HgCdSeTe [R3m], (11-20) surface, 9.1 Å film / DFT (PBE) / γ_surf 0.2 J/m2
orthorhombic HfSiO4(010) slab [Cmmm, #65], 12.9 Å film / DFT-LDA / γ_surf 1.5 J/m2
orthorhombic Si2CGe(100) slab [Pmn21, #31], 5.0 Å film / r2SCAN meta-GGA (remark: doubtful: it includes the strain energy of another functional's geometry) / γ_surf 1.4 J/m2
clinopyroxene MgGeO3 [C2/c], (001) surface, 7.7 Å film / vdW-DF (remark: doubtful: it includes the strain energy of another functional's geometry) / γ_surf 1.3 J/m2
tetragonal Ni2HgSi(110) slab [P4/mmm, #123], 8.1 Å film / DFT (PBE) / γ_surf 0.9 J/m2
hexagonal AgCuAl2(11-20) slab [P-6m2, #187], 5.7 Å film / DFT (PBEsol) / γ_surf 1.1 J/m2
TiVGe4 [F222], (110) surface, 8.6 Å film / DFT-LDA (remark: doubtful: it includes the strain energy of another functional's geometry) / γ_surf 1.9 J/m2
tetragonal ordered Hf0.5Ti0.5O2(100) slab [I-4m2, #119], 5.8 Å film / DFT (PBEsol) / γ_surf 0.9 J/m2
orthorhombic Cu2GeSe3(100) slab, 7.9 Å film / MACE-MPA-0 (machine-learned potential) / γ_surf 0.3 J/m2
wurtzite InP(11-20) slab [P63mc, #186], 14.7 Å film / PET-MAD-S 1.6 (machine-learned potential) / γ_surf 0.6 J/m2; vs lab value: InP (F-43m): surface energy = 0.86 J/m² (single crystal, (110) face, indentation bend fracture)
orthorhombic PtNiGeSi(100) slab [Pmn21, #31], 5.2 Å film / MACE-MPA-0 (machine-learned potential) / γ_surf 1.4 J/m2
orthorhombic Pb4SnSeTe4(100) slab [Imm2, #44], 4.6 Å film / DFT (PBE) / γ_surf 0.1 J/m2